- ScI3Cl2 (C2/c): r²SCAN+rVV10 heat of formation -1.39 eV atom⁻¹
- hexagonal Pb₃RhSr (No. 187): GGA-PBEsol heat of formation -0.21 eV atom⁻¹
- orthorhombic C₄ReSc₃ (No. 71): GGA-PBE heat of formation -0.43 eV atom⁻¹
- tetragonal RuSn₂ (No. 140): r²SCAN+rVV10 heat of formation -0.14 eV atom⁻¹